DFT results

r²SCAN+rVV10 run on CuHg2BS4 in I-4 finished: formation enthalpy = -0.32 eV/atom
r²SCAN run on cadmium nickel tin oxide CdNiSnO₄ in Imma, No. 74 finished: formation enthalpy = -1.51 eV/atom
r²SCAN run on Ti-W compound TiW₂ in P3̄m1, No. 164 finished: formation enthalpy = -0.06 eV/atom
r²SCAN run on hafnium tin oxide Hf₂SnO₅ in Cmmm, No. 65 finished: formation enthalpy = -2.95 eV/atom
r²SCAN+rVV10 run on magnesium phosphide MgP₂ in Pna2₁, No. 33 finished: formation enthalpy = -0.46 eV/atom
r²SCAN run on thallium strontium scandium oxide TlSr₁₆Sc₁₅O₄₀ in Cm, No. 8 finished: formation enthalpy = -3.33 eV/atom
r²SCAN+rVV10 run on magnesium manganese fluoride Mg₂MnF₆ in P3̄1m, No. 162 finished: formation enthalpy = -3.52 eV/atom
r²SCAN run on hafnium tantalum germanide Hf₃Ta₂Ge₃ in P6₃/mcm, No. 193 finished: formation enthalpy = -0.67 eV/atom
r²SCAN run on WGe2 in Pnma finished: formation enthalpy = 0.07 eV/atom
r²SCAN run on ZnK₂Ge₂O₆ in C222₁, No. 20 finished: formation enthalpy = -1.91 eV/atom
r²SCAN+rVV10 run on Ho2O2Se in P-3m1 finished: formation enthalpy = -3.53 eV/atom
r²SCAN run on neodymium cobalt germanide NdCo₂Ge₂ in I4/mmm, No. 139 finished: formation enthalpy = -0.55 eV/atom